{"compound": "In1 Mg2 N1", "space_group": "#166", "system": "(11-20) surface plane, slab thickness = 8.0 Å", "method": "TM", "remark": "doubtful: it includes the strain energy of another functional's geometry", "surface formation energy [J m-2]": 1.29}
{"compound": "Sc5RhAu4", "space_group": "P4/mmm", "system": "(110) surface, 4.7 Å film", "method": "hybrid DFT (HSE06)", "remark": "doubtful: it includes the strain energy of another functional's geometry", "surface formation energy [J m-2]": 1.22}
{"compound": "Al1 Ti5 Zn4", "space_group": "#123", "system": "(101) surface plane, slab thickness = 8.3 Å", "method": "HISS", "remark": "doubtful: it includes the strain energy of another functional's geometry", "surface formation energy [J m-2]": 2.06}
{"compound": "Li4 O5 U1", "space_group": "#87", "system": "(110) surface plane, slab thickness = 18.9 Å", "method": "PBEsol+SOC", "surface formation energy [J m-2]": 0.54}
{"compound": "Pd2 Pu1 Si2", "space_group": "#139", "system": "(100) surface plane, slab thickness = 8.1 Å", "method": "DFT (PBEsol)", "remark": "not the ground state", "surface formation energy [J m-2]": 1.72}
{"compound": "Ca3 In2 Mg2", "space_group": "#71", "system": "(010) surface plane, slab thickness = 10.0 Å", "method": "DFT (r2SCAN)", "surface formation energy [J m-2]": 0.84}
{"compound": "Ag5SF4", "space_group": "I4/m", "system": "(100) surface, 7.8 Å film", "method": "DFT (r2SCAN)", "remark": "doubtful: it includes the strain energy of another functional's geometry", "surface formation energy [J m-2]": 0.47}
{"compound": "Gd1 Lu1 O3", "space_group": "#62", "system": "(001) surface plane, slab thickness = 11.2 Å", "method": "DFT (r2SCAN)", "remark": "doubtful: it includes the strain energy of another functional's geometry", "surface formation energy [J m-2]": 1.42}
{"compound": "Ag2O3", "space_group": "Fdd2", "system": "(110) surface, 4.0 Å film", "method": "DFT (LDA)", "remark": "doubtful: it includes the strain energy of another functional's geometry", "surface formation energy [J m-2]": 1.73}
{"compound": "In3 Rh2", "space_group": "#164", "system": "(0001) surface plane, slab thickness = 16.4 Å", "method": "r²SCAN+SOC", "surface formation energy [J m-2]": 1.02}
{"compound": "Ge1 Ni3 Pd2 Si3", "space_group": "#38", "system": "(010) surface plane, slab thickness = 16.1 Å", "method": "PET-OMat-S (machine-learned potential)", "surface formation energy [J m-2]": 1.41}
{"compound": "Au1 Mg2 Y1", "space_group": "#63", "system": "(100) surface plane, slab thickness = 10.9 Å", "method": "BEEF-vdW", "remark": "doubtful: it includes the strain energy of another functional's geometry", "surface formation energy [J m-2]": 1.05}